Simulation summary

With r2SCAN, we obtain for Cr2MnRu (Pmmm) a mean atoms-in-molecules (AIM) basin volume for Cr of 12.0 Å^3, a mean atoms-in-molecules (AIM) basin volume for Mn of 11.6 Å^3 and a mean atoms-in-molecules (AIM) basin volume for Ru of 18.3 Å^3.